{"compound": "baddeleyite-type HfO2", "system": "complex formed by a C dopant on an O site and a Si dopant on a Hf site, charge +1, spin 1/2, on the O site with 4 Hf at a mean 2.20 Å, about C1 symmetry, nucleus: O with 3 Hf at 2.06 to 2.16 Å, 2.85 Å from the atom with the most spin", "method": "HSE06 hybrid DFT", "remark": "this charge is never the stable one", "net p-electron spin within the atom's projector augmented-wave sphere [electrons]": 0.006}
{"compound": "low quartz (SiO2)", "system": "complex formed by a P dopant on a Si site and F at an interstitial site, charge +1, spin 1/2, about C1 symmetry, nucleus: O with 2 Si at 1.60 to 1.63 Å, 2.41 Å from the atom with the most spin", "method": "HSE06 hybrid DFT", "remark": "HSE06, which gave the structure, may spread the hole too far", "net p-electron spin within the atom's projector augmented-wave sphere [electrons]": 0.013}